First-principles data

Calculations on Hf₂SrBaO₆ (Pmm2) with PBE yield a unit-cell edge length a of 4.176 Å, a cell parameter along the b axis of 5.910 Å, a lattice constant c of 5.913 Å, a density ρ of 7.714 g/cm³, a mean nearest-neighbour (NN) spacing of 2.244 Å and a smallest first-neighbour distance of barium of 2.948 Å. With SevenNet-l3i5 (machine-learned potential), we obtain for K3Sb (P63/mmc) a lowest optical phonon frequency at Γ (imaginary shown as negative) of 30.94 cm-1. With GLLB-SC, we obtain for Ag₃AsSe₃ (R3c) (biaxially strained by +1.5% in the (0001) plane) a theoretical lowest direct bandgap of 1.373 eV. With MACE-MPA-0 (machine-learned potential), we obtain for theta-TaN (biaxially strained by +2.4% in the (0001) plane) (remark: without LO-TO splitting) a highest-frequency Γ mode without LO–TO splitting of 402 cm-1. Calculations on Ti₂MgNiO₆ (R3) with CHGNet 0.3.0 (machine-learned potential) yield a GH of 57.79 GPa, an E_Hill of 152.9 GPa, an elastic constant C11 of 248.5 GPa, an elastic constant C12 of 124.1 GPa, an elastic constant C13 of 93.75 GPa and an elastic constant C33 of 191.6 GPa. With PBEsol, we obtain for ZnMgO₂ (P4/mmm) (-1.5% [100] uniaxial strain) an elastic strain energy of 1.869 meV/atom and a longitudinal stress in uniaxial tension (+) or compression (−) of -4.015 GPa. Calculations on Zr₃HfC₄ (C2/m) with revPBE (remark: doubtful: it includes the strain energy of another functional's geometry) yield a formation energy from the elements of -0.95 eV atom⁻¹. With r2SCAN+D4, we obtain for Zn₅Cd₃S₈ (P3m1) a directionally averaged hole effective mass (harmonic mean) of 0.638 m_e.